First-principles data

a-Al₂O₃ slab with 7.2 surface OH per nm², reaction O-H* + Mo(NtBu)2(NMe2)2 → O-Mo(NtBu)2(NMe2)* + HNMe2 (Mo(NtBu)2(NMe2)2 = bis(tert-butylimido)bis(dimethylamido)molybdenum), lateral cell area 2.22 nm², under 10 Pa of gas
functional: transition-state theory on r2SCAN+rVV10
remark: this method missed its lab check on sticking probabilities; includes a surface proton's move; no saddle was found; one patch of a glass that a learned potential made; the path is probably at a poor site; the slab has a lower form
log10 of the net rate per site in s⁻¹, ignoring competing reactions (150 °C): 1.6
log10 of the net rate per site in s⁻¹, ignoring competing reactions (250 °C): 1.5
log10 of the net rate per site in s⁻¹, ignoring competing reactions (350 °C): 1.2
log10 of the net rate per site in s⁻¹, ignoring competing reactions (450 °C): 1.0

bare (110) face of tungsten, reaction MoF6 → MoF5* + F* at a full inhibitor layer of acetic acid (bound by AcOH → C2H3O2* + ½ H2; 7.4 per nm²), less one molecule per cell,, lateral cell area 1.48 nm², under 10 Pa of gas
functional: transition-state theory on optB88-vdW//r2SCAN+rVV10
remark: not checked against measurements; a product has no bond to the surface, and might desorb; each molecule is taken to wait as the bound ion; the adsorbed precursor is ionized, so this holds only at about one per cell; the product can fall back, so it assumes a further step that takes 1 s; with estimated vibrations
log10 of the net rate per site in s⁻¹, ignoring competing reactions (250 °C): -0.6
log10 of the net rate per site in s⁻¹, ignoring competing reactions (400 °C): 0.6
log10 of the net rate per site in s⁻¹, ignoring competing reactions (550 °C): -0.7

amorphous SiO2 with 4.1 Si-CH3 per nm², reaction Mo(CO)6 → MoC6O6(CH3)* (in which the surface's Si-C bond parts, with what it took from the surface in brackets), 1.45 nm² cell, gas at 10 Pa
functional: transition-state theory on rev-vdW-DF2//r2SCAN+rVV10
remark: this method missed its lab check on sticking probabilities; may include the release of crowding strain; one patch of a glass that a learned potential made; the slab may have a lower form; with estimated vibrations
log10 of the net rate per site in s⁻¹, ignoring competing reactions (150 °C): -34.6
log10 of the net rate per site in s⁻¹, ignoring competing reactions (250 °C): -27.8
log10 of the net rate per site in s⁻¹, ignoring competing reactions (350 °C): -23.2
log10 of the net rate per site in s⁻¹, ignoring competing reactions (450 °C): -19.8

amorphous Si₃N₄ surface with 4.3 NH₂ nm⁻² and 4.3 NH nm⁻², reaction N-H* + HfCp2Cl2 → N-Hf(C5H5)Cl2* + CpH (HfCp2Cl2 = dichlorobis(cyclopentadienyl)hafnium), lateral cell area 1.16 nm², under 10 Pa of gas
functional: transition-state theory on optB88-vdW//r2SCAN+rVV10
remark: r2SCAN+rVV10 missed its lab check on sticking probabilities; a higher saddle may lie on the way; its edge-sharing tetrahedra may be unusually reactive; one patch of a glass that a learned potential made; the adsorbed and transition states count from slightly different forms of the surface; the slab has a lower form; with estimated vibrations
log10 of the net rate per site in s⁻¹, ignoring competing reactions (150 °C): -9.0
log10 of the net rate per site in s⁻¹, ignoring competing reactions (250 °C): -7.8
log10 of the net rate per site in s⁻¹, ignoring competing reactions (350 °C): -6.9
log10 of the net rate per site in s⁻¹, ignoring competing reactions (450 °C): -6.3

bare (0001) face of ruthenium, reaction SiMe3(NHSiMe3) → Si2C5H16N* + CH3* (SiMe3(NHSiMe3) = hexamethyldisilazane), lateral cell area 1.01 nm², under 10 Pa of gas
functional: transition-state theory on r2SCAN+rVV10
remark: this method missed its lab check on sticking probabilities; with estimated vibrations
log10 of the net rate per site in s⁻¹, ignoring competing reactions (150 °C): 3.8
log10 of the net rate per site in s⁻¹, ignoring competing reactions (250 °C): 2.6
log10 of the net rate per site in s⁻¹, ignoring competing reactions (350 °C): 1.7
log10 of the net rate per site in s⁻¹, ignoring competing reactions (450 °C): 1.1

pristine TiN(100), reaction benzaldehyde → C7H5O* + H* (by C-H scission, with the H going to the surface's N), lateral cell area 1.16 nm², under 10 Pa of gas
functional: transition-state theory on rev-vdW-DF2//r2SCAN+rVV10
remark: this method missed its lab check on sticking probabilities; the product can fall back, so it assumes a further step that takes 1 s; with estimated vibrations
log10 of the net rate per site in s⁻¹, ignoring competing reactions (150 °C): -22.2
log10 of the net rate per site in s⁻¹, ignoring competing reactions (250 °C): -17.9
log10 of the net rate per site in s⁻¹, ignoring competing reactions (350 °C): -15.3
log10 of the net rate per site in s⁻¹, ignoring competing reactions (450 °C): -15.0

bare (110) face of molybdenum, reaction Ru(EtCp)2 → C14H17Ru* + H* (by C-H scission; Ru(EtCp)2 = bis(ethylcyclopentadienyl)ruthenium) at a full inhibitor layer of 3-hexyne (bound by hexyne → C6H9* + ½ H2; 3.3 per nm²), lateral cell area 1.54 nm², under 10 Pa of gas
functional: transition-state theory on optB88-vdW//r2SCAN+rVV10
remark: not checked against measurements; an unconfirmed saddle; assumes that the H is carried off; the inhibitors move aside, over an unknown barrier; with estimated vibrations
log10 of the net rate per site in s⁻¹, ignoring competing reactions (150 °C): -13.1
log10 of the net rate per site in s⁻¹, ignoring competing reactions (250 °C): -10.9
log10 of the net rate per site in s⁻¹, ignoring competing reactions (350 °C): -9.3

a-HfO₂ slab with 6.7 surface OH per nm², reaction [C6H6N]* + HfCp(NMe2)3 → NMe2* + [C6H6N]Hf(C5H5)(NMe2)2 (HfCp(NMe2)3 = (cyclopentadienyl)tris(dimethylamido)hafnium) at a full inhibitor layer of aniline (bound by aniline + OH* → C6H6N* + H2O; 4.2 per nm²), lateral cell area 1.19 nm², under 10 Pa of gas
functional: transition-state theory on optB88-vdW//r2SCAN+rVV10
remark: not checked against measurements; from a constrained structure, not a true saddle; one patch of a glass that a learned potential made; the final products' energy is unknown; with estimated vibrations
log10 of the net rate per site in s⁻¹, ignoring competing reactions (150 °C): -38.2
log10 of the net rate per site in s⁻¹, ignoring competing reactions (250 °C): -32.3
log10 of the net rate per site in s⁻¹, ignoring competing reactions (350 °C): -28.3